Calculated properties

Y<sub>6</sub>Au<sub>2</sub>Se (space group P2<sub>1</sub>/c, No. 14)
functional: DFT-r2SCAN
Y 4d partial density of states at the Fermi level per eV per Y atom: 0.87
Au 5d partial density of states at the Fermi level per eV per Au atom: 0.061
Se 4p partial density of states at the Fermi level per eV per Se atom: 0.043